Calculated properties

cubic perovskite CsCdF3 (space group Pm-3m) was studied in PBE, where its CBM effective mass equals 0.41 m_e.
Experimentally, unstrained SiC (alpha, wurtzite, P63mc) has an electron mass of 0.6 m_e (300 K). Within PBEsol, 27R-SiC (space group R3m) (+2.4% biaxial strain in the (0001) plane, other dimensions held) is found to have a CBM effective mass of 0.38 m_e.